compound & space group & method & result & observed \\
\hline
Zr₂CuZn & Fm3̄m, No. 225 & r²SCAN & formation energy per atom -0.18 eV per atom & - \\
SiSe2 & I-42d & HSE & calculated E_gap 3.29 eV & SiSe2 (phase not stated): band gap = 2.4 eV \\